Simulation summary

β-silicon nitride, Tc at the Si position, net spin moment: 3 μB for charge -4, 2 μB for charge -5 by r2SCAN (remark: one charge is never the lowest (negative U); an unsure charge correction; this method missed its lab check) → transition level ε(4−/5−) measured from the VBM 4.03 eV, transition level ε(4−/5−) measured down from the CBM 0.96 eV
Hf(NEtMe)4 adsorbed on bare rutile SnO2(110), non-dissociative adsorption, θ = 0.58 nm⁻² by RPBE-D3//r²SCAN+rVV10 (remark: not checked against measurements; partly dissociated, with a bond stretched by over 18%; depends on the slab's thickness; at best metastable, as a reacted form is lower in r2SCAN+rVV10) → E_ads (negative for stable adsorption) -2.80 eV
reactant complex of the gas-phase reaction Hf(CH3O)3Cp + SiH(OSiH3)3 → HfH(CH3O)2Cp + Si(OCH3)(OSiH3)3, singlet; second reactant: a molecular model of a hydride; surface modeled: silica by PBE0-D3(BJ)//ωB97X-D3(BJ) (remark: not checked against measurements) → H_rel (298 K, separated reactants as zero) -57.5 kJ/mol
ordered Hf0.5Zr0.5O2 (space group Pc), S at the O position, O site, 2 Hf + 2 Zr neighbours at a mean 2.19 Å, net moment 1 μB at charge +5 and 0 μB at charge +4, metastable form at charge +4 by HISS (remark: it has rearranged away from the named sites; one charge is never the lowest (negative U); an unsure charge correction; one vibration describes it poorly; a lower structure may be missing; the host also self-traps holes; such barriers missed their lab check, and real ones can be far lower) → classical activation energy for hole capture at charge +4, from the CC diagram 0.02 eV, non-radiative hole-capture barrier by Marcus theory, starting from charge state +4 0.05 eV
Zn2SnO4 (space group P4122), interstitial N by HSE06 (remark: a lower state may be missing; the host's gap may be too narrow; this method missed its lab check) → transition level ε(3+/2+) measured from the VBM 1.07 eV, transition level ε(3+/2+) measured down from the CBM 2.24 eV, transition level ε(2+/+) measured from the VBM 1.57 eV, transition level ε(2+/+) measured down from the CBM 1.74 eV, transition level ε(+/0) measured from the VBM 2.26 eV, transition level ε(+/0) measured down from the CBM 1.05 eV
Cl_O-doped cubic SrTiO3 (Pm-3m) at 2.08% O-site occupancy (1.0×10^21 cm^-3), neutral dopants arranged periodically, fixed undoped r2SCAN cell, without spin-orbit interaction by TASK on r²SCAN geometries (remark: not checked against measurements; forms that distort the whole host were lower) → folding-corrected band slope dE/dk at the Fermi surface relative to the undoped band's 0.99, band-unfolding weight on the Fermi surface 95 %, Cl contribution to the band at the Fermi level 0.1 %, projection of the pristine host band onto the atom the dopant replaces, at the Fermi surface 0.0 %
gaseous SiEtF3, name: ethyltrifluorosilane by binary-encounter-Bethe (BEB) theory on G0W0 levels//ωB97X-D3(BJ) (remark: not checked against measurements) → Maxwellian electron-impact ionization rate coefficient at Te = 2 eV 5.8e-17 m³/s, Maxwellian electron-impact ionization rate coefficient at Te = 3 eV 7.9e-16 m³/s, Maxwellian electron-impact ionization rate coefficient at Te = 5 eV 7.7e-15 m³/s, Maxwellian electron-impact ionization rate coefficient at Te = 10 eV 5.5e-14 m³/s
single Sn adatom on 4H-SiC(0001), with one H on each top Si atom by transition-state theory on PBEsol with r²SCAN+rVV10's prefactor (remark: the same calculation in r2SCAN+rVV10 missed its lab check on barriers) → surface-diffusion hop rate per path, lowest-barrier direction, 25 °C 8.1e+09 s⁻¹, surface-diffusion hop rate per path, lowest-barrier direction, 100 °C 1.9e+10 s⁻¹
one O atom on free-standing graphene with a divacancy whose 4 rim atoms each carry one H by r²SCAN+rVV10 (remark: r2SCAN+rVV10 missed the one such barrier measured; a trap on the path costs more to leave; only between two bound sites, not for getting free) → permeation barrier across the sheet relative to the landing site 1.12 eV
gaseous SiH2Cl2, name: dichlorosilane (DCS) by binary-encounter-Bethe (BEB) theory on G0W0 levels//ωB97X-D3(BJ) (remark: this method missed its lab check) → maximum total electron ionization cross section σ_max 10.4 Å²
ordered In0.5Ga0.5As, knocked-on gallium atom, CuAu-type ordered zincblende, As_4 first-neighbour shell, 144 atoms, T = 0 K, direction [-0.61 -1 0.69] at 12° to the closest bond, passing 0.5 Å from the As atom 2.4 Å ahead, one MD run with a 15.7 eV recoil by HSE06 on r²SCAN geometries (remark: not checked against measurements) → stored defect energy after relaxation 5.44 eV
the aqueous cleavage of the Si-O bond of Si(CH3)(OH)2-OSi(OH)3 (a cluster model of a low-k organosilicate) by F⁻ with NH4⁺, 3 further explicit waters, etchant at 1 mol/L, its parts already together, associative path by LC-ωPBE-D3(BJ)/SMD//B3LYP-D4 (remark: this method missed its lab check) → Gibbs free energy of the reactant complex relative to the separated reactants at 25 °C 5.8 kJ/mol, ΔG_TS1 relative to the sum of the isolated reactants (Si–F bond making, T = 25 °C) 55.8 kJ/mol, Gibbs free energy of the intermediate (adduct) relative to the separated reactants at 25 °C 45.6 kJ/mol, ΔG of TS2 vs. separated reactants (Si–O cleavage, 25 °C) 66.2 kJ/mol, product-complex free energy at 25 °C, referenced to the free reactants 36.7 kJ/mol